Relaxed structures from a DFT study of interstitial He at the C core of the 90° Shockley partial in SiC (F-43m)

They can include metastable forms and reference structures, such as a clean host or a free molecule. Learned potentials proposed many of the starting structures, and made any amorphous part.

The defect in the perfect supercell (C288HeSi288), relaxed in r2SCAN:
577
Lattice="16.0065 -15.0911 0 16.0065 15.0911 0 0 0 12.3218" pbc="T T T"
C 16.008 -13.204 0
Si 17.786 -12.576 0
C 12.45 -10.688 0
C 17.784 -10.69 0
Si 14.228 -10.06 0
Si 19.562 -10.063 0
C 8.892 -8.174 0
C 14.227 -8.174 0
C 19.561 -8.177 0
Si 21.339 -7.552 0
Si 10.671 -7.545 0
Si 16.006 -7.546 0
C 10.671 -5.659 0
C 16.005 -5.659 0
C 21.332 -5.666 0.004
Si 7.114 -5.03 0
Si 12.449 -5.031 0
Si 17.783 -5.03 0.001
Si 23.107 -5.05 0.023
C 7.114 -3.144 0
C 12.449 -3.145 0
C 17.78 -3.144 0.001
C 23.096 -3.127 0.041
C 28.468 -3.143 0.004
Si 3.559 -2.515 0
Si 8.893 -2.516 0
Si 14.227 -2.516 0
Si 19.557 -2.514 0.004
Si 24.913 -2.496 0.023
C 3.558 -0.629 0
C 8.893 -0.63 0
C 14.227 -0.629 0
C 19.561 -0.627 0.001
C 24.902 -0.617 0.004
C 30.238 -0.628 0.001
Si 0.003 0.001 0
Si 5.336 -0.001 0
Si 10.671 -0.001 0
Si 16.006 0 0
Si 21.339 0.006 0.004
Si 26.683 0.005 0
C 5.336 1.885 0
C 10.672 1.884 0
C 16.006 1.886 0
C 21.34 1.891 0.001
C 26.68 1.89 0
Si 7.114 2.512 0
Si 12.45 2.514 0
Si 17.784 2.516 0
Si 23.12 2.518 0
Si 28.458 2.518 0
C 7.114 4.398 0.001
C 12.45 4.4 0
C 17.785 4.402 0
C 23.12 4.404 0
Si 8.895 5.023 0.002
Si 14.228 5.03 0
Si 19.563 5.032 0
Si 24.899 5.032 0
C 8.896 6.905 0.004
C 14.229 6.916 0
C 19.564 6.918 0
Si 10.674 7.538 0.003
Si 16.007 7.546 0
Si 21.342 7.546 0
C 10.681 9.425 0.007
C 16.008 9.432 0
C 21.342 9.432 0
Si 12.457 10.061 0.003
Si 17.787 10.061 0
C 17.787 11.947 0
Si 14.236 12.577 0.003
Si 15.118 -12.576 1.54
C 15.117 -10.689 1.54
C 20.453 -10.691 1.54
Si 11.56 -10.06 1.54
Si 16.895 -10.061 1.54
C 11.56 -8.174 1.54
C 16.895 -8.175 1.541
C 22.231 -8.177 1.541
Si 8.003 -7.545 1.54
Si 13.338 -7.546 1.54
Si 18.673 -7.546 1.541
C 8.003 -5.659 1.54
C 13.338 -5.66 1.54
C 18.67 -5.66 1.542
C 24.012 -5.666 1.55
Si 9.781 -5.031 1.54
Si 15.116 -5.031 1.54
Si 20.447 -5.03 1.544
Si 25.79 -5.032 1.542
C 4.447 -3.144 1.54
C 9.781 -3.145 1.54
C 15.115 -3.144 1.541
C 20.442 -3.143 1.546
C 25.796 -3.143 1.55
Si 6.226 -2.516 1.54
Si 11.56 -2.516 1.54
Si 16.892 -2.515 1.541
Si 27.574 -2.515 1.543
C 0.891 -0.628 1.541
C 6.225 -0.629 1.54
C 11.56 -0.63 1.54
C 16.894 -0.628 1.54
C 22.227 -0.62 1.546
C 27.569 -0.628 1.541
Si 2.669 0 1.54
Si 8.004 -0.001 1.54
Si 13.338 -0.001 1.54
Si 18.672 0.002 1.541
Si 24.007 0.006 1.544
Si 29.348 0.001 1.54
C 2.669 1.886 1.54
C 8.004 1.885 1.541
C 13.339 1.886 1.54
C 18.673 1.888 1.54
C 24.009 1.891 1.542
C 29.346 1.887 1.54
Si 4.447 2.514 1.54
Si 9.783 2.512 1.541
Si 15.117 2.515 1.54
Si 20.451 2.519 1.541
Si 25.788 2.517 1.541
C 9.784 4.396 1.542
C 15.118 4.401 1.54
C 20.452 4.404 1.54
C 25.788 4.403 1.54
Si 6.225 5.028 1.54
Si 11.562 5.027 1.541
Si 16.896 5.031 1.54
Si 22.231 5.032 1.54
C 11.563 6.913 1.542
C 16.896 6.917 1.54
C 22.231 6.918 1.54
Si 8.005 7.538 1.543
Si 13.341 7.544 1.541
Si 18.675 7.547 1.54
C 13.343 9.431 1.542
C 18.675 9.433 1.54
Si 15.121 10.061 1.541
Si 20.453 10.061 1.54
C 15.123 11.947 1.542
Si 16.899 12.576 1.541
Si 22.218 -2.506 1.56
C 16.007 -13.205 3.081
Si 17.786 -12.576 3.081
C 12.449 -10.689 3.081
C 17.785 -10.69 3.081
Si 14.228 -10.061 3.081
Si 19.564 -10.061 3.081
C 8.892 -8.174 3.081
C 14.227 -8.175 3.081
C 19.563 -8.175 3.081
Si 10.671 -7.545 3.081
Si 16.005 -7.546 3.081
Si 21.342 -7.546 3.081
C 10.67 -5.659 3.08
C 16.004 -5.66 3.081
C 21.341 -5.659 3.081
Si 7.114 -5.03 3.08
Si 12.448 -5.031 3.08
Si 17.782 -5.03 3.081
Si 23.12 -5.03 3.085
C 7.115 -3.144 3.08
C 12.448 -3.145 3.08
C 17.779 -3.143 3.082
C 23.119 -3.143 3.087
C 28.461 -3.144 3.082
Si 3.559 -2.515 3.081
Si 8.893 -2.516 3.08
Si 14.226 -2.516 3.08
Si 19.556 -2.514 3.083
Si 24.898 -2.514 3.085
C 3.558 -0.629 3.081
C 8.893 -0.63 3.081
C 14.227 -0.629 3.08
C 19.56 -0.626 3.082
C 24.898 -0.628 3.081
C 30.236 -0.629 3.081
Si 0.002 0 3.081
Si 5.337 0 3.081
Si 10.672 -0.002 3.081
Si 16.005 0 3.08
Si 21.338 0.007 3.083
Si 26.678 0 3.081
C 5.336 1.886 3.081
C 10.672 1.884 3.081
C 16.006 1.887 3.08
C 21.34 1.892 3.082
C 26.677 1.887 3.081
Si 7.115 2.514 3.081
Si 12.45 2.513 3.081
Si 17.784 2.517 3.08
Si 23.119 2.518 3.081
Si 28.456 2.515 3.08
C 7.115 4.4 3.081
C 12.451 4.399 3.081
C 17.785 4.403 3.08
C 23.12 4.404 3.081
Si 8.894 5.027 3.081
Si 14.229 5.03 3.081
Si 19.563 5.033 3.08
Si 24.899 5.031 3.081
C 8.895 6.913 3.082
C 14.23 6.916 3.081
C 19.564 6.918 3.08
Si 10.673 7.543 3.081
Si 16.008 7.545 3.081
Si 21.342 7.547 3.08
C 10.673 9.431 3.081
C 16.009 9.432 3.081
C 21.343 9.433 3.08
Si 12.452 10.06 3.081
Si 17.787 10.061 3.081
C 17.788 11.947 3.081
Si 14.232 12.576 3.081
Si 15.118 -12.576 4.621
C 15.117 -10.69 4.621
C 20.453 -10.69 4.621
Si 11.56 -10.061 4.621
Si 16.896 -10.061 4.621
C 11.56 -8.175 4.621
C 16.895 -8.174 4.621
C 22.232 -8.175 4.621
Si 8.003 -7.545 4.621
Si 13.338 -7.546 4.621
Si 18.674 -7.545 4.621
C 8.003 -5.659 4.621
C 13.337 -5.66 4.621
C 18.672 -5.659 4.621
C 24.011 -5.661 4.621
Si 9.781 -5.031 4.621
Si 15.115 -5.031 4.621
Si 20.451 -5.029 4.621
Si 25.79 -5.031 4.621
C 4.448 -3.144 4.621
C 9.781 -3.145 4.621
C 15.114 -3.144 4.621
C 20.449 -3.143 4.621
C 25.79 -3.144 4.621
Si 6.226 -2.515 4.621
Si 11.56 -2.516 4.621
Si 16.89 -2.515 4.621
Si 22.229 -2.513 4.621
Si 27.569 -2.515 4.621
C 0.891 -0.629 4.621
C 6.226 -0.629 4.621
C 11.56 -0.63 4.621
C 16.893 -0.628 4.621
C 22.229 -0.626 4.621
C 27.568 -0.629 4.621
Si 2.669 0 4.621
Si 8.004 -0.001 4.621
Si 13.338 -0.001 4.621
Si 18.671 0.002 4.621
Si 24.008 0.002 4.621
Si 29.346 0 4.621
C 2.669 1.886 4.621
C 8.004 1.885 4.621
C 13.339 1.885 4.621
C 18.672 1.889 4.621
C 24.009 1.888 4.621
C 29.346 1.886 4.621
Si 4.447 2.515 4.621
Si 9.783 2.513 4.621
Si 15.117 2.515 4.621
Si 20.45 2.52 4.621
Si 25.788 2.516 4.621
C 9.784 4.399 4.621
C 15.118 4.401 4.621
C 20.451 4.405 4.621
C 25.788 4.402 4.621
Si 6.226 5.03 4.621
Si 11.562 5.029 4.621
Si 16.896 5.031 4.621
Si 22.23 5.033 4.621
C 11.562 6.915 4.621
C 16.897 6.917 4.621
C 22.231 6.918 4.621
Si 8.004 7.544 4.621
Si 13.341 7.545 4.621
Si 18.675 7.547 4.621
C 13.341 9.431 4.621
C 18.676 9.432 4.621
Si 15.12 10.061 4.621
Si 20.454 10.061 4.621
C 15.121 11.947 4.621
Si 16.899 12.576 4.621
C 16.007 -13.205 6.161
Si 17.786 -12.576 6.161
C 12.449 -10.69 6.161
C 17.785 -10.69 6.161
Si 14.228 -10.061 6.161
Si 19.564 -10.061 6.161
C 8.892 -8.174 6.161
C 14.227 -8.175 6.161
C 19.563 -8.175 6.161
Si 10.671 -7.545 6.161
Si 16.005 -7.546 6.161
Si 21.342 -7.546 6.161
C 10.67 -5.659 6.161
C 16.004 -5.659 6.161
C 21.341 -5.659 6.16
Si 7.114 -5.03 6.161
Si 12.448 -5.031 6.161
Si 17.782 -5.03 6.16
Si 23.12 -5.03 6.157
C 7.115 -3.144 6.161
C 12.448 -3.145 6.161
C 17.779 -3.143 6.159
C 23.119 -3.143 6.154
C 28.461 -3.144 6.159
Si 3.559 -2.515 6.161
Si 8.893 -2.516 6.161
Si 14.226 -2.516 6.161
Si 19.556 -2.514 6.158
Si 24.898 -2.514 6.157
C 3.558 -0.629 6.161
C 8.893 -0.63 6.161
C 14.227 -0.629 6.161
C 19.56 -0.626 6.16
C 24.898 -0.628 6.16
C 30.236 -0.629 6.161
Si 0.002 0 6.161
Si 5.337 0 6.161
Si 10.672 -0.002 6.161
Si 16.005 0 6.161
Si 21.338 0.007 6.158
Si 26.678 0 6.161
C 5.336 1.886 6.161
C 10.672 1.884 6.16
C 16.006 1.887 6.161
C 21.34 1.892 6.159
C 26.677 1.887 6.161
Si 7.115 2.514 6.161
Si 12.45 2.514 6.161
Si 17.784 2.517 6.161
Si 23.119 2.518 6.16
Si 28.456 2.515 6.161
C 7.115 4.4 6.161
C 12.451 4.399 6.16
C 17.785 4.403 6.161
C 23.12 4.404 6.16
Si 8.894 5.027 6.16
Si 14.229 5.03 6.161
Si 19.563 5.033 6.161
Si 24.899 5.031 6.161
C 8.895 6.913 6.159
C 14.23 6.916 6.161
C 19.564 6.918 6.161
Si 10.673 7.543 6.16
Si 16.008 7.545 6.161
Si 21.342 7.547 6.161
C 10.673 9.431 6.16
C 16.009 9.432 6.16
C 21.343 9.433 6.161
Si 12.452 10.06 6.16
Si 17.787 10.061 6.161
C 17.788 11.947 6.16
Si 14.232 12.576 6.16
Si 15.118 -12.576 7.701
C 15.117 -10.689 7.701
C 20.453 -10.691 7.701
Si 11.56 -10.06 7.701
Si 16.895 -10.061 7.701
C 11.56 -8.174 7.701
C 16.895 -8.175 7.701
C 22.231 -8.177 7.701
Si 8.003 -7.545 7.701
Si 13.338 -7.546 7.701
Si 18.673 -7.546 7.701
C 8.003 -5.659 7.701
C 13.338 -5.66 7.701
C 18.67 -5.66 7.7
C 24.012 -5.666 7.691
Si 9.781 -5.031 7.701
Si 15.116 -5.031 7.701
Si 20.447 -5.03 7.697
Si 25.79 -5.032 7.7
C 4.447 -3.144 7.701
C 9.781 -3.145 7.701
C 15.115 -3.144 7.701
C 20.442 -3.142 7.695
C 25.796 -3.143 7.691
Si 6.226 -2.516 7.701
Si 11.56 -2.516 7.701
Si 16.892 -2.515 7.7
Si 22.218 -2.506 7.682
Si 27.574 -2.515 7.699
C 0.891 -0.628 7.701
C 6.225 -0.629 7.701
C 11.56 -0.63 7.701
C 16.894 -0.628 7.701
C 22.226 -0.62 7.695
C 27.569 -0.628 7.701
Si 2.669 0 7.701
Si 8.004 -0.001 7.701
Si 13.338 -0.001 7.701
Si 18.672 0.002 7.7
Si 24.007 0.006 7.697
Si 29.348 0.001 7.701
C 2.669 1.886 7.701
C 8.004 1.885 7.701
C 13.339 1.886 7.701
C 18.673 1.888 7.701
C 24.009 1.891 7.7
C 29.346 1.887 7.701
Si 4.447 2.514 7.701
Si 9.783 2.512 7.7
Si 15.117 2.515 7.701
Si 20.451 2.519 7.7
Si 25.788 2.517 7.701
C 9.784 4.396 7.699
C 15.118 4.401 7.701
C 20.452 4.404 7.701
C 25.788 4.403 7.701
Si 6.225 5.028 7.701
Si 11.562 5.027 7.7
Si 16.896 5.031 7.701
Si 22.231 5.032 7.701
C 11.563 6.913 7.699
C 16.896 6.917 7.701
C 22.231 6.918 7.701
Si 8.005 7.539 7.699
Si 13.341 7.544 7.7
Si 18.675 7.547 7.701
C 13.343 9.431 7.699
C 18.675 9.433 7.701
Si 15.121 10.061 7.7
Si 20.453 10.061 7.701
C 15.123 11.947 7.699
Si 16.899 12.576 7.7
C 16.008 -13.204 9.241
Si 17.786 -12.576 9.241
C 12.45 -10.688 9.241
C 17.784 -10.69 9.241
Si 14.228 -10.06 9.241
Si 19.562 -10.063 9.242
C 8.892 -8.174 9.241
C 14.228 -8.174 9.241
C 19.561 -8.177 9.241
Si 21.339 -7.552 9.241
Si 10.671 -7.545 9.241
Si 16.006 -7.546 9.241
C 10.671 -5.659 9.241
C 16.005 -5.659 9.241
C 21.332 -5.666 9.237
Si 7.114 -5.03 9.241
Si 12.449 -5.031 9.241
Si 17.783 -5.03 9.241
Si 23.107 -5.05 9.219
C 7.114 -3.144 9.241
C 12.449 -3.144 9.242
C 17.78 -3.144 9.24
C 23.096 -3.127 9.201
C 28.468 -3.143 9.237
Si 3.559 -2.515 9.241
Si 8.893 -2.516 9.242
Si 14.227 -2.516 9.241
Si 19.557 -2.514 9.238
Si 24.913 -2.496 9.219
C 3.558 -0.629 9.241
C 8.893 -0.63 9.241
C 14.227 -0.629 9.242
C 19.561 -0.627 9.24
C 24.902 -0.617 9.237
C 30.238 -0.628 9.241
Si 0.003 0.001 9.241
Si 5.336 -0.001 9.241
Si 10.671 -0.001 9.242
Si 16.006 0 9.242
Si 21.339 0.006 9.238
Si 26.683 0.005 9.241
C 5.336 1.885 9.241
C 10.672 1.884 9.241
C 16.006 1.886 9.242
C 21.34 1.891 9.24
C 26.679 1.89 9.241
Si 7.114 2.513 9.241
Si 12.45 2.514 9.241
Si 17.784 2.516 9.242
Si 23.12 2.518 9.241
Si 28.458 2.518 9.241
C 7.114 4.398 9.241
C 12.45 4.4 9.241
C 17.785 4.402 9.242
C 23.12 4.404 9.241
Si 8.895 5.023 9.239
Si 14.228 5.03 9.241
Si 19.563 5.032 9.242
Si 24.899 5.032 9.241
C 8.896 6.905 9.237
C 14.229 6.916 9.241
C 19.564 6.918 9.242
Si 10.674 7.538 9.239
Si 16.007 7.546 9.241
Si 21.342 7.546 9.241
C 10.681 9.425 9.235
C 16.008 9.432 9.241
C 21.342 9.432 9.241
Si 12.457 10.061 9.239
Si 17.787 10.061 9.241
C 17.787 11.947 9.241
Si 14.236 12.577 9.239
Si 15.119 -12.574 10.782
C 15.118 -10.688 10.782
C 20.451 -10.694 10.782
Si 11.56 -10.06 10.782
Si 16.896 -10.061 10.782
C 11.56 -8.174 10.782
C 16.895 -8.175 10.782
C 22.227 -8.185 10.782
Si 8.003 -7.545 10.782
Si 13.338 -7.545 10.782
Si 18.673 -7.547 10.782
C 8.003 -5.659 10.782
C 13.338 -5.659 10.782
C 18.672 -5.66 10.782
C 24.011 -5.711 10.782
Si 9.782 -5.031 10.782
Si 15.116 -5.03 10.782
Si 20.45 -5.031 10.782
Si 25.816 -5.05 10.782
He 24.011 -3.773 10.782
C 4.447 -3.144 10.782
C 9.782 -3.144 10.782
C 15.115 -3.144 10.782
C 20.439 -3.143 10.782
C 25.837 -3.127 10.782
Si 6.225 -2.516 10.782
Si 11.56 -2.516 10.782
Si 16.893 -2.515 10.782
Si 22.204 -2.496 10.782
Si 27.593 -2.506 10.782
C 0.891 -0.629 10.782
C 6.225 -0.629 10.782
C 11.56 -0.63 10.782
C 16.895 -0.629 10.782
C 22.226 -0.617 10.782
C 27.576 -0.62 10.782
Si 2.669 0 10.782
Si 8.004 -0.001 10.782
Si 13.339 -0.001 10.782
Si 18.673 0.001 10.782
Si 24.01 0.003 10.782
Si 29.351 0.005 10.782
C 2.668 1.885 10.782
C 8.004 1.884 10.782
C 13.339 1.886 10.782
C 18.674 1.887 10.782
C 24.01 1.889 10.782
C 29.349 1.89 10.782
Si 4.446 2.513 10.782
Si 9.783 2.512 10.782
Si 15.117 2.515 10.782
Si 20.452 2.518 10.782
Si 25.789 2.517 10.782
C 9.783 4.397 10.782
C 15.117 4.401 10.782
C 20.452 4.403 10.782
C 25.788 4.403 10.782
Si 6.222 5.023 10.782
Si 11.561 5.028 10.782
Si 16.896 5.031 10.782
Si 22.231 5.032 10.782
C 11.562 6.914 10.782
C 16.896 6.917 10.782
C 22.231 6.918 10.782
Si 8.004 7.518 10.782
Si 13.34 7.545 10.782
Si 18.674 7.546 10.782
C 13.342 9.432 10.782
C 18.675 9.432 10.782
Si 15.12 10.061 10.782
Si 20.453 10.061 10.782
C 15.122 11.948 10.782
Si 16.899 12.576 10.782
